Simulation summary

According to DFT-PBE, AlInGa2O6 (space group R3) (remark: doubtful: it includes the strain energy of another functional's geometry) has an energy of mixing from InGaO3 and AlGaO3 in the R3c structure of 18.36 meV/atom.